formula, space group, functional, distance to the next valence band [eV]
CdInIO6, P-31c, DFT (r2SCAN), 0.00
CsBaPO4, P2_1/m, DFT (r2SCAN), 0.00
Rb3VO(CO3)(O2)2, Cm, DFT (r2SCAN), 0.25
RbPbScCl6, P-31c, r2SCAN+rVV10, 0.00
NbNiIn, F-43m, DFT (r2SCAN), 0.00
K4ZnO3, P-1, DFT (r2SCAN), 0.00
AgAlSiO4, R3c, DFT (r2SCAN), 0.00
HfNI, R-3m, r2SCAN+rVV10, 0.00